With r2SCAN+rVV10, we obtain for interstitial B at the coincidence interface of tetragonal MoSi2(110) with two sheets of graphene (most stable site, one solute atom per 0.71 nm², matched at 4:13 surface cells, rotated by 13.9°, graphene strained by 2.1% and 1.8%) (remark: an idealized interface, with no sites tried inside the graphene) a shortest B-C distance from the solute of 1.73 Å, a shortest B-Si distance from the solute of 1.92 Å, a Bader charge of the B solute of -1.14 e and a Voronoi volume of the B solute of 10.9 Å³.